Within rev-vdW-DF2, a neutral Ge vacancy (site 13 of 13) in SnGe13C2 (Cm) (48-atom cell) (remark: doubtful: a label or description may not fit the structure that was computed) is found to have a DOS within ~0.4 eV of EF of 0.184 states/eV per atom.
Within hybrid DFT (HSE06), NiAs-type AlAs (P63/mmc) is found to have a DOS within ~0.4 eV of EF of 0.158 states/eV per atom.
A neutral Pt vacancy in Pt2Pd5Al (Pbam) (32-atom cell) was studied in r2SCAN+SOC, where its DOS within ~0.4 eV of EF equals 0.938 states/eV per atom.
Within EAM (force field), NiAg2Cu4 (No. 107) (remark: doubtful: it relaxed to a cell whose proportions differ from the given one's by over 8%) is found to have an elastic tensor component C44 of 61.74 GPa, a polycrystalline Poisson's ratio ν (Hill average) of 0.372, a polycrystalline longitudinal sound velocity of 4.066 km s⁻¹, a vt (polycrystal) of 1.836 km s⁻¹ and an elastic-constant Debye temperature TD of 258.0 K.